First-principles data

We ran DFT-HSE06 on potassium metatitanate in No. 63 and found that its static dielectric constant is 14.8.
We ran r²SCAN+U on CuCdMn$_{2}$O$_{6}$ in No. 12 and found that its density is 5.31 g/cm³ and its energy above competing phases is 46 meV/atom.
When Cu$_{4}$MnTe$_{4}$ in No. 121 is calculated with r²SCAN+U, the volume is 23.6 Å³/atom.
We ran DFT-r2SCAN on FeCoB$_{3}$ in No. 63 and found that its reflectance at 58.4 nm by TDDFT is 36.4 %, its reflectance at 30.4 nm by TDDFT is 1.2 %, its depth of absorption at 58.4 nm by TDDFT is 6.0 nm and its depth of absorption at 30.4 nm by TDDFT is 21.7 nm.